With r2SCAN+U, we obtain for trigonal Bi2FeO6 (#150) a formation enthalpy of -1.2 eV/atom.